r2SCAN+rVV10 predicts that a neutral Ga atom on Al's site in H-covered AlN(0001) (H on three top atoms in four, 1.00 nm² cell) (remark: its k-points omit Γ, so the gap may be too wide) has a highest occupied level of the slab (with Ga in the third atomic layer, relative to vacuum) of -8.15 eV, a lowest unoccupied level of the slab (with Ga in the third atomic layer, relative to vacuum) of -4.11 eV, a highest occupied level of the slab (with Ga in the fifth atomic layer, relative to vacuum) of -8.14 eV and a lowest unoccupied level of the slab (with Ga in the fifth atomic layer, relative to vacuum) of -4.13 eV.